## AlGa₂P₃ (P3m1), under biaxial strain of +2.4% in the (0001) plane
MACE-MPA-0+D3(BJ) (machine-learned potential) results
E(ε) − E(0): 13.12 meV atom⁻¹
average of the two in-plane principal stresses (tension taken as positive): 4.220 GPa

## NbTa₆C₇ (Immm), +2% (010) biaxial strain, out-of-plane dimension fixed
PET-OMat-S (machine-learned potential) results
E(ε) − E(0): 20.28 meV atom⁻¹
average of the two in-plane principal stresses (tension taken as positive): 13.64 GPa